| Crystal | Case | Theory | Remark | Result |
|---|---|---|---|---|
| monoclinic HfO2(-111) hydroxylated to 2.3 OH/nm² at terminal sites and 2.3 OH/nm² at bridging sites | tricarbonyl(trimethylenemethane)ruthenium adsorbed on a full inhibitor layer of (dimethylamino)trimethylsilane (bound by SiMe3(NMe2) + H* → SiC3H9* + C2H7N; 3.1 per nm²), less one molecule per cell,, surface cell area 1.31 nm², p = 10 Pa | transition-state theory on rev-vdW-DF2//r2SCAN+rVV10 | not checked against measurements; the reference layer relaxed to a lower form; with estimated vibrations | log10 of the equilibrium site occupancy (fraction of sites) by the intact molecule at 250 °C, neglecting reactions -12.6 |
| pristine TiN(100) | MoCl5 adsorbed on a full inhibitor layer of phenol (bound by phenol → C6H5O* + ½ H2; 5.6 per nm²), surface cell area 1.78 nm², p = 10 Pa | transition-state theory on r2SCAN+rVV10 | not checked against measurements; its electronic state is in doubt; the adsorbed precursor is ionized, so this holds only at about one per cell; with estimated vibrations | log10 of the equilibrium site occupancy (fraction of sites) by the intact molecule at 400 °C, neglecting reactions -4.0 |
| bare W(110) surface | MoO2Br2 adsorbed on a full inhibitor layer of bis(dimethylamino)dimethylsilane (bound by SiMe2(NMe2)2 → SiC4H12N* + C2H6N*; 1.3 per nm²), less one molecule per cell,, surface cell area 1.48 nm², p = 10 Pa | transition-state theory on rev-vdW-DF2//r2SCAN+rVV10 | not checked against measurements; with estimated vibrations | log10 of the equilibrium site occupancy (fraction of sites) by the intact molecule at 400 °C, neglecting reactions 0.0 |
| bare Cu(111) surface | dicarbonyl(cyclopentadienyl)cobalt adsorbed on a full inhibitor layer of acetylacetone (enol) (bound by Hacac → C5H7O2* + ½ H2; 2.7 per nm²), less one molecule per cell,, surface cell area 1.48 nm², p = 10 Pa | transition-state theory on rev-vdW-DF2//r2SCAN+rVV10 | not checked against measurements; the inhibitors move aside, over an unknown barrier; with estimated vibrations | log10 of the equilibrium site occupancy (fraction of sites) by the intact molecule at 250 °C, neglecting reactions -5.1 |